{"compound": "monoclinic hafnium(IV) oxide", "system": "Sr–Zr complex (Sr(Hf)–Zr(Hf)), charge -1, spin 1/2, about C1 symmetry, nucleus: Hf with 7 O at 1.97 to 2.28 Å, 2.1 Å from the atom with the most spin", "method": "r2SCAN on HSE06 geometries", "remark": "the isotropic part lacks core polarization", "isotropic ¹⁷⁷Hf hyperfine coupling a [MHz]": -19.5, "axial ¹⁷⁷Hf hyperfine coupling b (A∥ = a + 2b) [MHz]": -1.07}